HSE06 hybrid DFT run on monoclinic rubidium molybdate finished: computed energy band gap = 6.00 eV
GGA-PBEsol run on Mo2S3 (space group P21/m) finished: computed energy band gap = 0.00 eV
HSE06 hybrid DFT run on monoclinic Ba2(CN2)Br2 (space group C2/m, no. 12) finished: computed energy band gap = 5.07 eV
HSE06 hybrid DFT run on orthorhombic Cd3TeS2 (space group Fdd2, no. 43) finished: computed energy band gap = 1.67 eV
HSE06 hybrid DFT run on orthorhombic KAlSb4 (space group Pnma, no. 62) finished: computed energy band gap = 0.76 eV
r2SCAN meta-GGA run on SrAl2Si2 (space group P-3m1) finished: computed energy band gap = 0.00 eV
HSE06 hybrid DFT run on stannite copper zinc germanium sulfide finished: computed energy band gap = 1.68 eV; vs measured: band gap 2.25 eV (stannite, 300 K, direct)
HSE06 hybrid DFT run on Sr2LaAgF8 (space group I4/mmm) finished: computed energy band gap = 5.55 eV
HSE06 hybrid DFT run on SrSn2O3 (space group P21/c) finished: computed energy band gap = 2.46 eV
r2SCAN meta-GGA run on orthorhombic Y2Ge (space group Cmcm, no. 63) finished: computed energy band gap = 0.00 eV
G0W0 with spin-orbit coupling run on tetragonal Ag2CdGeTe4 (space group I-4, no. 82) finished: computed energy band gap = 0.55 eV
HSE06 hybrid DFT run on Na2SiO3 (space group Cmc21) finished: computed energy band gap = 5.75 eV